First-principles data

- the gas-phase ion-pair formation e⁻ + GaH(NH3) → Ga(NH3)⁺ + H⁻ + e⁻: B2GP-PLYP-D3(BJ)//ωB97X-D3(BJ) (remark: not checked against measurements) thermochemical reaction threshold ΔE(0 K) 7.18 eV
- gas-phase dissociative electron attachment e⁻ + SnH2(py) → SnH(py)⁻ + H, py: pyridine: r2SCAN-D4//ωB97X-D3(BJ) (remark: not checked against measurements; a ground state's spin is unsure) thermochemical reaction threshold ΔE(0 K) 1.76 eV
- gas-phase reaction e + SiHFClI → SiHFI + Cl⁺ + 2e: r2SCAN-D4//ωB97X-D3(BJ) (remark: not checked against measurements) thermochemical reaction threshold ΔE(0 K) 17.66 eV
- gas-phase DEA reaction SnH2Br2 + e⁻ → SnHBr2 + H⁻: PBE0-D3(BJ)//ωB97X-D3(BJ) (remark: not checked against measurements) thermochemical reaction threshold ΔE(0 K) 2.26 eV
- the gas-phase dissociative ionization e⁻ + In(MeCp) → In + MeCp⁺ + 2 e⁻: r2SCAN-D4//ωB97X-D3(BJ) (remark: not checked against measurements; a ground state's spin is unsure) thermochemical reaction threshold ΔE(0 K) 10.82 eV
- gas-phase dissociative electron attachment e⁻ + SiH(OEt) → SiH + OEt⁻: PBE0-D3(BJ)//ωB97X-D3(BJ) (remark: not checked against measurements) thermochemical reaction threshold ΔE(0 K) 2.94 eV
- gas-phase dissociative ionization e⁻ + AsH2(NMe2) → AsH(NMe2) + H⁺ + 2 e⁻: B2GP-PLYP-D3(BJ)//ωB97X-D3(BJ) (remark: not checked against measurements) thermochemical reaction threshold ΔE(0 K) 16.34 eV
- the gas-phase dissociative electron attachment e⁻ + SiOClBr → SiClBr + O⁻: PBE0-D3(BJ)//ωB97X-D3(BJ) (remark: not checked against measurements) thermochemical reaction threshold ΔE(0 K) 3.96 eV
- the gas-phase dissociative ionization e⁻ + mmp → CH3OCH2C(O)CH3⁺ + CH3 + 2 e⁻, parent molecule: 1-methoxy-2-methyl-2-propoxyl radical: PBE0-D3(BJ)//ωB97X-D3(BJ) (remark: not checked against measurements) thermochemical reaction threshold ΔE(0 K) 9.08 eV
- the gas-phase dissociative electron attachment e⁻ + BCl3(PH3) → BCl2(PH3)⁻ + Cl: r2SCAN-D4//ωB97X-D3(BJ) (remark: not checked against measurements) thermochemical reaction threshold ΔE(0 K) 3.35 eV
- gas-phase dissociative electron attachment e⁻ + MoMe(CO) → Mo(CO) + CH3⁻: r2SCAN-D4//ωB97X-D3(BJ) (remark: not checked against measurements) thermochemical reaction threshold ΔE(0 K) 2.54 eV
- gas-phase DEA pathway from Te(SH)2 to the fragment anion SH⁻ and its neutral counterpart Te(SH): CCSD(T)//ωB97X-D3(BJ) (remark: not checked against measurements) thermochemical reaction threshold ΔE(0 K) -0.11 eV
- the gas-phase ion-pair formation e⁻ + H2SO4 → HOSO3⁻ + H⁺ + e⁻, parent molecule: sulfuric acid: r2SCAN-D4//ωB97X-D3(BJ) (remark: not checked against measurements) thermochemical reaction threshold ΔE(0 K) 13.50 eV
- the gas-phase dissociative ionization e⁻ + Si(OtBu) → Si⁺ + OtBu + 2 e⁻: PBE0-D3(BJ)//ωB97X-D3(BJ) (remark: not checked against measurements) thermochemical reaction threshold ΔE(0 K) 12.67 eV
- the gas-phase dissociative electron attachment e⁻ + ZnEt(NiPr2) → Zn(NiPr2) + C2H5⁻: r2SCAN-D4//ωB97X-D3(BJ) (remark: not checked against measurements) thermochemical reaction threshold ΔE(0 K) 3.21 eV
- the gas-phase dissociative ionization e⁻ + Mo(NtBu)2(NH2) → Mo(NtBu)(NH2) + NtBu⁺ (rearranged) + 2 e⁻: PBE0-D3(BJ)//ωB97X-D3(BJ) (remark: not checked against measurements) thermochemical reaction threshold ΔE(0 K) 10.51 eV